DFT results

a Ge dangling bond (backed by two Si and one Ge) near the interface of SiO2 on relaxed Si0.5Ge0.5(001), 0.9 Å into the Si0.5Ge0.5 from interface 1, total charge 0, reaction: Ge• + HCl → Ge-Cl + H by RPBE (remark: one path at one site in one model; the released atom ends up bonded, not free; an end point may not be fully relaxed; the path dips below its end; the products have a lower arrangement; not checked against measurements) → energy of the final state relative to the neutral dangling bond alone and HCl in the gas 1.36 eV